crystal; space group; system; method; remark; activation energy for migration in three dimensions [eV]; highest saddle-point energy for solute jumps, relative to the most stable solute–vacancy pair [eV]; impurity–vacancy binding energy (positive if attractive) [eV]
W; Im-3m, cubic; vacancy-mediated migration of Y, substitutional on the W site, paired with V_W; RPBE on r2SCAN geometries; not checked against measurements; 1.89; 0.40; 0.59